Relaxed structures from a DFT study of these cases:
- Sn on In's site with added F near the interface of amorphous HfO2 on amorphous In2O3
- Sn on In's site near the interface of amorphous HfO2 on amorphous In2O3

They can include metastable forms and reference structures, such as a clean host or a free molecule. Learned potentials proposed many of the starting structures, and made any amorphous part.

A periodic cell (FHf40In51O158Sn, charge +1, net moment 1 μB), relaxed in r2SCAN:
251
Lattice="11 0 0 0 11 0 0 0 26.2338" pbc="T T T"
O 10.89 9.486 0.015
Hf 7.725 8.147 0.217
O 5.852 9.465 0.237
Hf 5.597 5.479 0.336
O 9.527 7.138 0.252
O 0.003 4.577 0.424
O 3.91 6.458 0.51
In 9.837 0.232 0.614
O 1.079 0.815 0.566
In 1.819 5.703 0.581
O 7.734 0.877 0.73
O 2.73 3.684 0.987
O 2.814 9.659 1.116
In 5.734 0.339 1.376
In 0.778 2.906 1.422
In 4.351 8.287 1.426
O 3.783 1.264 1.578
O 6.525 7.181 1.644
O 8.684 9.347 1.654
O 9.924 1.974 1.868
In 10.733 8.329 1.916
In 7.944 2.843 2.043
O 5.565 4.605 2.107
O 1.513 7.24 2.087
In 2.139 0.13 2.454
O 6.1 2.015 2.619
In 4.183 3.056 2.696
O 1.027 4.74 2.9
O 8.23 4.674 3.097
O 0.219 10.164 3.1
O 5.646 10.123 3.173
O 1.386 1.931 3.285
In 7.513 9.14 3.323
O 4.278 7.447 3.385
In 6.462 5.928 3.463
In 10.156 5.311 3.603
O 9.958 7.421 3.695
In 2.364 6.409 3.788
In 10.304 1.363 3.892
O 8.267 1.913 4.043
O 3.493 4.491 4.185
In 6.349 0.9 4.513
O 7.117 7.566 4.516
O 2.72 10.502 4.462
O 4.338 1.968 4.611
O 10.418 3.379 4.713
In 1.563 3.574 4.672
In 4.262 8.989 4.84
O 7.914 10.373 4.936
In 0.846 9.579 5.096
O 2.262 7.997 5.284
In 8.307 3.552 5.43
O 6.4 4.982 5.402
O 1.253 5.551 5.569
In 8.934 7.486 5.621
O 10.715 0.423 5.687
O 9.243 5.463 5.681
In 4.792 3.674 5.8
In 3.212 0.827 6.081
O 6.692 2.369 6.127
O 5.148 10.651 6.085
O 1.822 2.491 6.429
O 10.372 8.812 6.47
O 4.639 7.851 6.623
In 9.016 10.498 6.656
In 10.752 4.885 7.027
In 2.624 6.638 6.984
In 6.023 6.268 7.125
O 7.593 7.83 7.196
O 4.186 5.128 7.266
O 4.217 2.271 7.414
O 9.637 3.035 7.382
In 0.335 1.513 7.535
O 1.886 10.777 7.47
In 6.022 1.278 7.725
In 5.782 9.238 7.825
O 1.571 4.897 8.126
O 7.426 10.702 8.061
O 10.159 0.001 8.4
O 10.049 6.306 8.429
In 2.969 3.49 8.544
O 7.274 5.082 8.564
O 1.65 7.539 8.55
In 0.335 9.117 8.558
O 4.721 10.844 8.842
In 8.226 7.07 9.102
O 5.945 7.566 9.115
In 8.721 3.425 9.296
O 1.563 1.992 9.363
In 2.685 0.143 9.465
O 6.543 2.359 9.454
O 9.505 8.799 9.716
In 0.722 5.896 9.753
O 10.553 4.086 9.979
In 8.628 10.722 10
In 6.006 4.413 10.114
O 4.028 3.993 10.245
O 1.426 9.769 10.297
O 9.059 1.7 10.546
In 5.626 0.775 10.61
O 6.614 9.949 10.819
O 3.672 0.784 11.233
In 0.481 2.669 11.167
O 7.818 4.204 11.233
O 7.876 7.205 11.216
In 5.642 7.936 11.159
O 3.547 7.396 11.324
O 0.388 7.093 11.427
O 1.681 4.76 11.506
O 5.709 5.826 11.701
In 9.619 8.183 11.779
F 10.958 0.501 11.903
In 3.644 5.371 11.943
In 1.927 8.545 11.877
O 8.743 10.125 12.242
O 6.454 1.308 12.44
In 8.231 2.511 12.358
In 7.633 5.72 12.733
In 3.542 2.02 12.841
O 10.213 3.566 12.809
In 0.24 5.437 12.916
O 1.508 2.135 12.963
In 6.83 10.372 13.131
O 4.475 3.768 13.156
O 5.718 8.654 13.195
O 0.086 9.008 13.23
O 9.498 6.674 13.427
O 2.977 9.056 13.62
Sn 10.106 10.726 13.585
O 9.223 1.505 13.97
O 7.216 3.518 14.105
O 4.055 6.103 14.255
Hf 0.194 2.64 14.503
O 1.232 4.319 14.494
O 1.03 6.759 14.524
O 3.85 0.909 14.554
O 6.813 6.014 14.62
Hf 4.448 8.116 14.748
Hf 5.4 4.378 14.834
In 2.242 10.536 14.811
O 0.432 0.493 14.924
O 8.999 9.381 14.851
Hf 10.413 7.786 15.007
O 6.934 0.341 15.128
Hf 2.434 5.564 15.547
Hf 7.944 2.283 15.583
O 9.668 3.594 15.641
O 0.936 8.96 15.835
O 3.561 3.887 15.902
O 6.096 8.405 15.877
O 3.771 9.804 16.135
Hf 4.961 0.655 16.238
O 5.905 2.647 16.228
O 9.299 6.511 16.242
O 3.239 7.301 16.342
O 0.997 2.336 16.496
Hf 7.153 6.876 16.459
O 9.161 0.948 16.58
Hf 8.162 10.191 16.567
O 5.674 5.423 16.733
O 10.267 9.77 17.174
Hf 9.404 4.713 17.27
O 1.72 5.093 17.381
Hf 0.087 0.794 17.485
O 8.012 3.256 17.474
Hf 2.291 8.637 17.453
O 6.29 10.726 17.476
O 3.714 1.246 17.649
Hf 2.562 3.157 17.632
O 8.01 8.419 17.664
O 1.647 10.536 17.863
Hf 6.239 4.045 18.016
O 0.677 7.543 18.136
O 7.673 5.656 18.235
O 4.387 3.522 18.54
O 10.614 4.466 18.778
O 8.478 10.434 18.84
Hf 10.021 8.645 18.919
O 1.497 1.732 18.963
O 10.082 1.606 19.067
Hf 6.588 9.704 19.149
O 3.2 9.094 19.223
O 5.881 7.857 19.322
Hf 2.964 0.221 19.398
Hf 1.215 5.86 19.364
O 2.138 3.94 19.639
O 3.144 6.332 19.564
O 9.03 7.253 19.924
O 5.004 10.758 19.912
O 6.142 4.494 20.084
Hf 0.249 2.977 20.158
Hf 7.159 6.42 20.226
O 10.526 9.977 20.301
Hf 8.943 0.641 20.464
Hf 4.097 3.701 20.522
Hf 4.047 7.703 20.519
O 7.215 1.827 20.604
O 0.465 7.501 20.609
O 3.686 1.74 20.782
O 7.208 10.256 21.07
O 0.3 4.961 21.172
O 1.954 10.78 21.211
O 8.454 5.152 21.281
O 9.591 2.521 21.362
O 5.5 6.699 21.493
Hf 5.65 0.804 21.57
Hf 7.467 3.515 21.843
Hf 0.878 9.135 21.768
Hf 9.902 6.565 21.854
O 1.111 2.509 21.997
O 3.212 4.75 21.977
O 7.818 7.603 22.018
O 2.788 8.082 22.033
O 5.387 2.873 22.159
O 9.32 0.157 22.401
O 10.027 8.557 22.653
O 4.262 10.941 22.724
Hf 2.481 1.087 22.833
Hf 8.063 9.577 22.901
Hf 1.331 4.475 23.022
O 6.471 4.816 23.177
O 0.678 6.497 23.184
Hf 10.241 1.819 23.305
Hf 6.493 6.829 23.393
O 6.787 0.35 23.504
O 8.215 2.803 23.525
Hf 4.455 4.412 23.615
O 6.171 8.859 23.625
O 0.814 0.614 23.804
O 3.013 2.837 23.816
O 1.18 9.056 23.835
O 9.243 6.295 23.896
O 4.568 6.455 23.945
O 10.766 3.693 24.007
Hf 2.639 7.321 24.014
O 2.513 5.24 24.506
Hf 5.036 10.314 24.536
Hf 10.489 7.888 24.696
O 8.594 9.03 24.81
O 3.143 0.439 24.862
O 3.545 8.922 24.908
O 9.369 1.149 25.026
Hf 7.439 1.798 25.113
In 9.415 4.786 25.359
O 6.904 6.562 25.414
O 5.008 3.888 25.498
O 5.494 1.136 25.576
O 1.293 7.369 25.608
Hf 1.808 10.091 25.586
In 3.561 2.25 25.876
O 7.845 3.622 26.2

A periodic cell (FHf40In51O158Sn, charge +2), relaxed in HSE06:
251
Lattice="11 0 0 0 11 0 0 0 26.2338" pbc="T T T"
O 10.882 9.493 0.029
Hf 5.5 5.546 0.307
O 9.511 7.184 0.327
Hf 7.71 8.131 0.253
O 5.795 9.481 0.277
O 10.955 4.542 0.42
O 3.804 6.493 0.512
In 9.816 0.221 0.646
O 1.047 0.85 0.563
O 7.721 0.853 0.743
In 1.741 5.684 0.667
O 2.688 3.684 0.991
O 2.754 9.719 1.118
In 5.706 0.369 1.383
In 0.744 2.885 1.393
In 4.246 8.321 1.389
O 3.765 1.304 1.592
O 6.438 7.18 1.605
O 8.645 9.359 1.692
O 9.896 1.966 1.893
In 10.718 8.35 1.918
In 7.929 2.855 2.01
O 5.518 4.667 2.087
O 1.499 7.276 2.101
In 2.104 0.181 2.453
O 6.082 2.067 2.599
In 4.171 3.114 2.677
O 0.979 4.788 2.886
O 8.194 4.689 3.13
O 0.207 10.185 3.077
O 5.626 10.236 3.233
O 1.339 1.979 3.286
In 6.418 6.011 3.422
O 4.234 7.558 3.376
In 7.483 9.276 3.358
In 10.128 5.363 3.592
O 10.044 7.452 3.742
In 2.342 6.481 3.801
In 10.273 1.471 3.928
O 8.234 1.988 4.04
O 3.451 4.56 4.16
O 7.196 7.613 4.433
In 6.31 1.007 4.521
O 2.673 10.585 4.498
O 4.322 2.072 4.62
In 1.542 3.638 4.642
O 10.391 3.46 4.766
In 4.212 9.09 4.825
In 0.79 9.614 5.036
O 7.859 10.482 4.975
In 8.188 3.701 5.287
O 2.229 8.067 5.288
O 6.322 5.108 5.381
O 1.255 5.603 5.579
In 8.949 7.539 5.616
O 10.706 0.489 5.682
O 9.194 5.513 5.675
In 4.737 3.788 5.79
In 3.19 0.929 6.091
O 6.667 2.5 6.123
O 5.105 10.782 6.121
O 1.813 2.575 6.41
O 10.351 8.911 6.453
O 4.641 7.978 6.591
In 9.007 10.581 6.649
In 10.724 4.928 6.982
In 2.575 6.734 6.977
In 5.993 6.383 7.132
O 7.584 7.894 7.158
O 4.145 5.258 7.253
O 4.203 2.4 7.436
In 0.329 1.608 7.521
O 9.735 3.108 7.536
O 1.884 10.944 7.564
In 6.013 1.407 7.724
In 5.763 9.373 7.776
O 7.413 10.816 8.051
O 1.515 4.98 8.159
O 10.043 6.423 8.315
O 10.146 0.097 8.388
In 2.966 3.634 8.55
O 1.637 7.675 8.539
O 7.257 5.18 8.614
In 0.361 9.273 8.553
O 4.707 10.963 8.882
In 8.253 7.181 9.055
O 5.949 7.729 9.065
In 8.705 3.521 9.349
O 1.517 2.155 9.423
In 2.671 0.315 9.521
O 6.605 2.41 9.486
In 0.653 6.067 9.695
O 9.56 8.884 9.716
In 8.664 10.815 9.97
In 6.016 4.473 10.146
O 4.041 4.093 10.231
O 10.367 4.421 10.165
O 1.406 9.938 10.352
In 5.649 0.814 10.602
O 9.184 1.796 10.636
O 6.715 10.058 10.83
In 0.411 2.911 11.081
In 5.624 8.002 11.086
O 7.906 7.316 11.151
O 3.542 7.418 11.211
O 3.682 0.956 11.267
O 7.76 4.223 11.36
O 0.436 7.176 11.43
O 1.649 4.787 11.511
O 5.707 5.937 11.638
In 9.657 8.246 11.793
In 1.99 8.603 11.802
In 3.643 5.42 11.938
O 8.917 10.276 12.163
In 8.21 2.534 12.435
F 0.383 1.015 12.459
O 6.395 1.314 12.487
In 7.603 5.896 12.681
O 10.328 3.533 12.863
In 0.165 5.501 12.876
In 3.93 1.998 12.964
O 4.659 3.834 13.097
O 5.78 8.669 13.099
In 6.947 10.352 13.106
O 0.179 9.037 13.278
O 9.483 6.745 13.382
O 3.098 9.033 13.522
O 1.933 2.785 13.613
Sn 10.158 10.704 13.652
O 9.244 1.472 14.019
O 3.983 6.123 14.144
O 7.263 3.358 14.245
O 1.561 4.056 14.181
O 3.867 0.792 14.572
Hf 0.099 2.524 14.556
O 6.746 5.933 14.563
O 0.8 6.323 14.746
Hf 4.53 8.083 14.678
O 8.959 9.363 14.69
In 2.278 10.388 14.795
Hf 5.494 4.292 14.862
O 0.492 0.444 14.997
O 6.953 0.265 15.119
Hf 10.498 7.889 15.213
Hf 2.52 5.545 15.567
Hf 7.954 2.115 15.691
O 9.734 3.51 15.698
O 6.265 8.389 15.684
O 1.225 8.801 15.722
O 3.617 3.848 15.876
O 3.855 9.702 16.123
O 9.206 6.439 16.242
Hf 4.977 0.545 16.281
O 5.926 2.528 16.302
O 3.416 7.177 16.362
O 1.004 2.338 16.508
Hf 7.152 6.792 16.462
Hf 8.123 9.961 16.535
O 9.23 0.713 16.583
O 5.737 5.308 16.736
O 9.996 9.072 16.952
Hf 9.401 4.675 17.301
O 1.807 5.015 17.377
Hf 2.342 8.54 17.4
Hf 0.138 0.801 17.484
O 8.061 3.16 17.513
O 6.35 10.707 17.5
O 3.657 1.113 17.63
Hf 2.611 3.098 17.641
O 7.666 8.314 17.747
O 1.462 10.367 17.939
Hf 6.281 3.943 18.057
O 0.764 7.429 18.11
O 7.681 5.562 18.268
O 4.428 3.398 18.552
O 10.657 4.424 18.756
O 8.57 10.266 18.831
O 1.517 1.675 18.94
Hf 10.095 8.565 18.951
O 10.098 1.555 19.052
O 3.206 9.037 19.217
Hf 6.62 9.626 19.158
Hf 2.952 0.129 19.428
Hf 1.26 5.797 19.361
O 5.837 7.829 19.461
O 2.168 3.867 19.63
O 3.175 6.267 19.593
O 9.037 7.214 19.917
O 5.007 10.707 19.909
O 6.143 4.441 20.097
Hf 0.264 2.925 20.16
Hf 7.151 6.38 20.257
O 10.566 9.935 20.328
Hf 8.976 0.55 20.453
Hf 4.115 3.632 20.534
O 7.243 1.77 20.612
O 0.461 7.465 20.583
Hf 4.038 7.651 20.567
O 3.685 1.667 20.792
O 7.235 10.213 21.06
O 0.313 4.902 21.152
O 1.971 10.712 21.238
O 8.455 5.105 21.295
O 9.628 2.432 21.355
O 5.479 6.61 21.548
Hf 5.665 0.743 21.553
Hf 0.881 9.073 21.801
Hf 7.465 3.463 21.856
Hf 9.911 6.516 21.864
O 1.133 2.452 21.989
O 3.226 4.686 21.971
O 7.814 7.543 22.029
O 5.399 2.817 22.143
O 2.775 8.035 22.084
O 9.328 0.092 22.4
O 10.019 8.493 22.666
O 4.281 10.909 22.735
Hf 2.516 1.057 22.828
Hf 8.054 9.529 22.914
Hf 1.347 4.432 23.005
O 0.689 6.448 23.145
O 6.475 4.76 23.201
Hf 10.257 1.743 23.301
Hf 6.486 6.783 23.416
O 6.797 0.291 23.512
O 8.244 2.749 23.523
Hf 4.449 4.382 23.626
O 6.156 8.816 23.633
O 0.849 0.553 23.81
O 3.026 2.805 23.818
O 9.27 6.236 23.93
O 1.146 8.993 23.881
O 10.793 3.616 23.99
O 4.582 6.41 24.04
Hf 2.611 7.276 24.072
O 2.52 5.197 24.469
Hf 5.027 10.282 24.554
Hf 10.459 7.851 24.732
O 8.567 8.978 24.819
O 3.161 0.442 24.869
O 3.501 8.917 24.943
O 9.38 1.078 25.026
Hf 7.453 1.732 25.107
In 9.423 4.661 25.291
O 6.908 6.541 25.431
O 4.983 3.886 25.523
O 5.498 1.12 25.573
O 1.224 7.253 25.614
Hf 1.77 10.141 25.557
In 3.564 2.256 25.882
O 7.889 3.538 26.179

A periodic cell (FHf40In51O158Sn, charge +1, net moment 1 μB), relaxed in HSE06:
251
Lattice="11 0 0 0 11 0 0 0 26.2338" pbc="T T T"
O 10.881 9.493 0.034
O 9.517 7.163 0.302
Hf 7.717 8.121 0.254
O 5.795 9.462 0.282
O 10.991 4.542 0.423
Hf 5.548 5.526 0.353
O 3.851 6.475 0.523
In 9.829 0.226 0.64
O 1.055 0.848 0.571
In 1.776 5.686 0.626
O 7.737 0.845 0.741
O 2.714 3.681 0.997
O 2.75 9.711 1.107
In 5.729 0.356 1.392
In 0.766 2.893 1.419
In 4.243 8.318 1.39
O 3.784 1.291 1.599
O 6.499 7.141 1.631
O 8.653 9.333 1.697
O 9.913 1.956 1.901
In 10.723 8.334 1.925
In 7.956 2.851 2.043
O 5.554 4.634 2.122
O 1.499 7.249 2.089
In 2.115 0.164 2.456
O 6.115 2.042 2.612
In 4.192 3.089 2.695
O 1.018 4.766 2.903
O 8.278 4.704 3.029
O 0.215 10.169 3.09
O 5.651 10.217 3.224
O 1.365 1.96 3.291
In 6.559 5.919 3.438
O 4.201 7.583 3.362
In 7.481 9.221 3.359
In 10.163 5.325 3.618
O 10.046 7.424 3.742
In 2.354 6.463 3.798
In 10.297 1.432 3.927
O 8.264 1.996 4.082
O 3.482 4.534 4.176
In 6.343 0.973 4.528
O 7.192 7.574 4.459
O 2.678 10.564 4.49
O 4.348 2.036 4.621
In 1.572 3.617 4.662
O 10.432 3.42 4.753
In 4.214 9.064 4.843
O 7.893 10.448 4.956
In 0.807 9.597 5.06
O 2.235 8.043 5.301
O 6.409 5.029 5.403
In 8.322 3.575 5.502
O 1.274 5.581 5.587
In 8.963 7.503 5.619
O 10.709 0.458 5.69
O 9.245 5.478 5.689
In 4.79 3.747 5.79
In 3.197 0.897 6.086
O 5.107 10.718 6.103
O 6.688 2.417 6.156
O 1.804 2.539 6.422
O 10.36 8.869 6.464
O 4.649 7.919 6.598
In 9.013 10.539 6.656
In 10.768 4.926 7.032
In 2.611 6.7 6.991
In 6.024 6.33 7.129
O 4.182 5.209 7.244
O 7.607 7.842 7.17
O 4.205 2.354 7.408
O 9.655 3.092 7.437
In 0.342 1.563 7.544
O 1.892 10.891 7.533
In 5.996 1.341 7.744
In 5.761 9.31 7.799
O 7.41 10.752 8.043
O 1.565 4.963 8.161
O 10.153 0.059 8.39
O 10.053 6.347 8.408
In 2.989 3.582 8.544
O 1.632 7.615 8.541
O 7.274 5.128 8.605
In 0.353 9.21 8.572
O 4.718 10.905 8.864
In 8.247 7.13 9.079
O 5.955 7.655 9.076
O 1.577 2.103 9.406
In 8.729 3.465 9.356
In 2.689 0.25 9.499
O 6.499 2.399 9.48
O 9.545 8.842 9.719
In 0.696 5.991 9.754
O 10.518 4.195 10.041
In 8.628 10.746 9.972
In 6.015 4.45 10.143
O 4.026 4.097 10.237
O 1.442 9.861 10.32
In 5.661 0.784 10.621
O 8.975 1.717 10.567
O 6.659 9.986 10.82
In 5.645 7.979 11.114
O 3.702 0.863 11.248
In 0.607 2.894 11.197
O 7.895 7.273 11.168
O 3.562 7.416 11.246
O 7.798 4.225 11.31
O 0.413 7.167 11.446
O 1.657 4.864 11.537
O 5.719 5.896 11.67
In 9.635 8.215 11.818
In 1.979 8.576 11.825
In 3.657 5.419 11.958
F 0.135 0.764 12.072
O 8.843 10.206 12.17
In 8.22 2.525 12.401
O 6.429 1.285 12.487
In 7.622 5.841 12.709
O 10.27 3.566 12.837
In 3.783 1.997 12.907
In 0.175 5.514 12.971
O 1.713 2.391 13.068
O 4.581 3.804 13.121
O 5.776 8.657 13.146
In 6.925 10.347 13.139
O 0.137 9.038 13.299
O 9.466 6.734 13.409
O 3.082 9.043 13.537
Sn 10.144 10.752 13.572
O 9.237 1.508 13.995
O 7.234 3.421 14.198
O 4.006 6.114 14.187
O 1.398 4.194 14.318
Hf 0.156 2.619 14.544
O 3.861 0.867 14.584
O 6.758 5.966 14.592
Hf 4.509 8.103 14.712
O 8.939 9.428 14.715
O 0.512 0.52 14.848
O 0.836 6.532 14.751
In 2.289 10.457 14.766
Hf 5.451 4.332 14.854
O 6.936 0.319 15.142
Hf 10.507 8.001 15.226
Hf 7.955 2.193 15.645
Hf 2.473 5.56 15.558
O 9.722 3.571 15.676
O 1.213 8.941 15.745
O 6.223 8.416 15.758
O 3.588 3.865 15.895
O 3.852 9.753 16.118
Hf 4.974 0.594 16.274
O 5.921 2.588 16.291
O 9.231 6.52 16.274
O 3.363 7.224 16.357
O 0.992 2.317 16.518
Hf 7.155 6.835 16.468
Hf 8.126 10.057 16.543
O 9.215 0.804 16.578
O 5.712 5.358 16.739
O 10.05 9.282 16.979
Hf 9.404 4.723 17.284
O 1.762 5.039 17.375
Hf 2.317 8.591 17.395
Hf 0.104 0.799 17.503
O 8.05 3.221 17.486
O 6.323 10.727 17.509
O 3.664 1.159 17.646
Hf 2.592 3.124 17.641
O 7.778 8.368 17.756
Hf 6.263 3.986 18.036
O 1.488 10.424 17.971
O 0.72 7.48 18.096
O 7.669 5.604 18.262
O 4.411 3.441 18.554
O 10.633 4.451 18.765
O 8.534 10.353 18.841
Hf 10.026 8.603 18.917
O 1.504 1.71 18.957
O 10.089 1.581 19.067
O 3.211 9.073 19.207
Hf 6.612 9.659 19.159
Hf 2.946 0.167 19.423
Hf 1.235 5.833 19.351
O 5.845 7.845 19.412
O 2.155 3.907 19.635
O 3.151 6.306 19.577
O 9.023 7.229 19.93
O 5.003 10.727 19.928
O 6.138 4.461 20.095
Hf 0.257 2.956 20.162
Hf 7.144 6.397 20.249
O 10.534 9.944 20.31
Hf 8.964 0.585 20.47
Hf 4.106 3.658 20.534
Hf 4.032 7.687 20.535
O 7.233 1.793 20.627
O 0.451 7.475 20.583
O 3.679 1.696 20.8
O 7.227 10.232 21.073
O 0.302 4.925 21.161
O 1.951 10.743 21.238
O 8.445 5.124 21.296
O 9.621 2.46 21.365
O 5.475 6.654 21.521
Hf 5.66 0.766 21.567
Hf 0.865 9.095 21.777
Hf 7.454 3.489 21.862
Hf 9.903 6.534 21.858
O 1.125 2.479 21.998
O 3.217 4.707 21.978
O 7.806 7.562 22.041
O 2.769 8.069 22.054
O 5.39 2.841 22.154
O 9.332 0.111 22.411
O 10.014 8.51 22.661
O 4.273 10.93 22.744
Hf 2.506 1.077 22.833
Hf 8.054 9.545 22.918
Hf 1.338 4.453 23.01
O 0.698 6.475 23.142
O 6.459 4.791 23.194
Hf 10.253 1.774 23.307
Hf 6.454 6.813 23.404
O 6.792 0.312 23.521
O 8.23 2.765 23.526
Hf 4.44 4.4 23.634
O 6.152 8.842 23.635
O 0.845 0.587 23.825
O 3.025 2.821 23.828
O 9.288 6.247 23.93
O 1.142 9.023 23.861
O 10.783 3.646 23.998
O 4.547 6.442 23.982
Hf 2.603 7.302 24.037
O 2.508 5.217 24.486
Hf 5.024 10.299 24.558
Hf 10.465 7.863 24.721
O 8.571 8.988 24.822
O 3.161 0.455 24.877
O 3.498 8.931 24.927
O 9.384 1.106 25.032
Hf 7.457 1.754 25.119
In 9.433 4.7 25.328
O 6.885 6.556 25.419
O 4.997 3.902 25.525
O 5.505 1.125 25.59
O 1.241 7.288 25.606
Hf 1.768 10.146 25.554
In 3.577 2.26 25.891
O 7.893 3.555 26.193

A periodic cell (FHf40In51O158Sn), relaxed in HSE06:
251
Lattice="11 0 0 0 11 0 0 0 26.2338" pbc="T T T"
O 10.875 9.497 0.035
Hf 7.714 8.12 0.248
Hf 5.527 5.537 0.34
O 9.51 7.17 0.305
O 5.781 9.468 0.287
O 10.977 4.544 0.417
O 3.83 6.48 0.539
In 9.819 0.23 0.625
O 1.048 0.858 0.56
O 7.732 0.837 0.727
In 1.757 5.696 0.657
O 2.707 3.684 0.992
O 2.743 9.729 1.097
In 5.73 0.363 1.392
In 0.76 2.893 1.398
In 4.225 8.329 1.389
O 3.789 1.303 1.602
O 6.485 7.154 1.625
O 8.65 9.339 1.696
O 9.901 1.96 1.888
In 10.723 8.361 1.929
In 7.954 2.877 2.032
O 5.568 4.644 2.11
O 1.507 7.291 2.098
In 2.116 0.183 2.446
O 6.124 2.052 2.602
In 4.2 3.108 2.689
O 1.03 4.809 2.881
O 8.3 4.747 2.964
O 0.223 10.195 3.099
O 5.664 10.243 3.242
O 1.365 1.986 3.274
In 6.587 5.933 3.422
O 4.205 7.622 3.369
In 7.489 9.241 3.365
In 10.169 5.348 3.606
O 10.052 7.446 3.74
In 2.364 6.504 3.807
In 10.295 1.458 3.913
O 8.264 2.046 4.085
O 3.494 4.561 4.162
In 6.363 1.008 4.542
O 7.212 7.588 4.46
O 2.705 10.605 4.48
O 4.38 2.076 4.625
In 1.577 3.656 4.644
O 10.44 3.449 4.717
In 4.243 9.106 4.853
O 7.924 10.484 4.945
In 0.842 9.652 5.071
O 2.264 8.087 5.313
O 6.447 5.044 5.39
In 8.351 3.595 5.537
O 1.286 5.62 5.579
In 8.992 7.534 5.624
O 10.715 0.504 5.683
O 9.268 5.507 5.688
In 4.81 3.784 5.792
In 3.232 0.941 6.085
O 5.134 10.767 6.119
O 6.711 2.438 6.187
O 1.839 2.584 6.391
O 10.387 8.918 6.453
O 4.695 7.978 6.613
In 9.021 10.572 6.66
In 2.647 6.733 6.988
In 10.784 5.008 7.066
In 6.065 6.377 7.11
O 4.218 5.269 7.196
O 7.635 7.897 7.166
O 4.232 2.4 7.437
O 9.669 3.154 7.418
In 0.367 1.604 7.51
O 1.935 10.949 7.508
In 6.016 1.377 7.79
In 5.79 9.356 7.84
O 7.448 10.801 8.065
O 1.591 5.021 8.162
O 10.172 0.106 8.374
O 10.117 6.521 8.362
O 1.698 7.673 8.533
In 2.98 3.604 8.563
O 7.305 5.198 8.592
In 0.362 9.229 8.55
O 4.771 10.93 8.922
In 8.283 7.203 9.098
O 6.024 7.701 9.11
O 1.507 2.171 9.326
In 8.711 3.519 9.327
In 2.702 0.332 9.5
O 6.659 2.438 9.497
O 9.566 8.906 9.73
In 0.757 6.096 9.76
O 10.458 4.392 9.969
In 8.705 10.848 9.999
O 4.059 4.319 10.131
In 6.048 4.527 10.149
O 1.447 9.904 10.248
O 9.31 1.837 10.61
In 5.7 0.868 10.707
O 6.752 10.055 10.853
O 3.76 1.375 10.987
In 0.395 2.962 11.074
O 7.939 7.321 11.21
O 3.609 7.43 11.188
In 5.685 7.986 11.15
O 7.816 4.28 11.291
O 1.65 4.866 11.523
O 0.487 7.25 11.478
O 5.743 5.897 11.751
In 9.699 8.29 11.828
In 2.09 8.662 11.81
In 3.662 5.413 11.965
O 9.061 10.345 12.146
In 8.294 2.62 12.415
O 6.689 1.272 12.453
F 2.346 10.722 12.554
O 1.123 1.969 12.734
In 7.673 5.869 12.754
In 3.208 1.976 12.867
O 10.166 3.749 12.887
In 0.243 5.561 13.001
O 4.381 3.647 13.118
In 7.043 10.333 13.134
O 5.763 8.727 13.153
O 9.5 6.809 13.433
O 0.119 9.072 13.396
O 3.032 8.566 13.703
Sn 10.118 10.743 13.802
O 9.281 1.541 13.974
O 7.207 3.453 14.197
O 4.025 5.98 14.222
O 1.446 4.175 14.336
Hf 0.19 2.69 14.501
O 3.722 0.923 14.571
O 6.671 6.026 14.574
O 8.795 9.441 14.646
In 2.303 10.299 14.633
Hf 4.588 7.971 14.75
Hf 5.359 4.272 14.788
O 0.807 6.531 14.819
O 0.528 0.521 14.983
O 6.878 0.321 15.137
Hf 10.471 7.952 15.206
Hf 7.926 2.175 15.632
Hf 2.442 5.516 15.569
O 9.677 3.53 15.681
O 6.357 8.453 15.79
O 1.16 8.947 15.772
O 3.578 3.83 15.94
O 3.878 9.71 16.058
Hf 4.903 0.577 16.201
O 5.894 2.562 16.273
O 9.188 6.445 16.266
O 3.376 7.187 16.387
O 9.169 0.728 16.522
O 0.963 2.379 16.527
Hf 7.159 6.782 16.483
Hf 8.001 9.991 16.532
O 5.708 5.311 16.705
O 9.933 9.175 16.897
Hf 9.381 4.657 17.289
Hf 0.1 0.801 17.409
O 1.751 5.03 17.402
Hf 2.288 8.571 17.365
O 8.021 3.161 17.496
O 6.237 10.688 17.504
O 3.633 1.116 17.634
Hf 2.575 3.104 17.646
O 7.761 8.304 17.843
Hf 6.227 3.94 18.007
O 1.425 10.401 17.976
O 0.685 7.473 18.108
O 7.644 5.551 18.266
O 4.397 3.386 18.571
O 10.616 4.42 18.775
O 8.479 10.344 18.804
O 1.491 1.69 18.942
Hf 9.941 8.574 18.86
O 10.079 1.543 19.022
O 3.172 9.048 19.198
Hf 6.559 9.646 19.161
Hf 2.907 0.145 19.401
Hf 1.212 5.817 19.355
O 5.803 7.825 19.423
O 2.135 3.884 19.65
O 3.133 6.269 19.6
O 9.04 7.159 19.924
O 4.958 10.701 19.944
Hf 0.242 2.921 20.139
O 6.113 4.443 20.09
Hf 7.125 6.374 20.228
O 10.468 9.887 20.287
Hf 8.952 0.558 20.43
Hf 4.083 3.641 20.537
Hf 4.002 7.669 20.535
O 7.21 1.769 20.618
O 0.462 7.432 20.617
O 3.649 1.677 20.812
O 7.202 10.215 21.066
O 0.277 4.896 21.171
O 1.909 10.729 21.23
O 9.606 2.428 21.334
O 8.412 5.107 21.305
O 5.457 6.633 21.526
Hf 5.636 0.748 21.56
Hf 7.422 3.469 21.847
Hf 9.892 6.506 21.849
Hf 0.831 9.075 21.759
O 1.098 2.454 21.999
O 3.199 4.695 21.985
O 7.789 7.557 22.019
O 2.753 8.055 22.067
O 5.368 2.822 22.155
O 9.321 0.09 22.387
O 9.997 8.487 22.659
O 4.255 10.908 22.744
Hf 2.492 1.06 22.82
Hf 8.043 9.529 22.902
Hf 1.322 4.433 23.009
O 6.441 4.769 23.203
O 0.667 6.446 23.17
Hf 10.241 1.752 23.278
Hf 6.451 6.793 23.391
O 6.777 0.294 23.516
O 8.219 2.741 23.503
Hf 4.421 4.392 23.636
O 6.146 8.824 23.641
O 0.834 0.568 23.825
O 3.005 2.808 23.826
O 9.252 6.236 23.929
O 1.122 9.003 23.857
O 10.765 3.619 23.996
O 4.544 6.43 24.003
Hf 2.588 7.288 24.039
O 2.498 5.205 24.483
Hf 5.015 10.288 24.556
Hf 10.452 7.844 24.716
O 8.566 8.983 24.815
O 3.154 0.448 24.875
O 3.483 8.921 24.926
O 9.373 1.088 25.011
Hf 7.449 1.738 25.102
In 9.424 4.68 25.31
O 6.876 6.556 25.419
O 4.98 3.9 25.531
Hf 1.755 10.141 25.535
O 5.496 1.121 25.584
O 1.23 7.281 25.614
In 3.566 2.254 25.887
O 7.889 3.538 26.173
